We ran a collision-limit estimate on CCSD(T)//PBE0-D3(BJ) with Lindemann falloff on the gas-phase reaction Ru(dmbd)(CO)3 → Ru(CO)3 + dmbd (dmbd: 2,3-dimethylbutadiene) (remark: not checked against measurements) and found that its log10(k_max / s⁻¹) at 300 °C in 100 Pa N2, with k_max an upper bound on the rate constant is -5.9.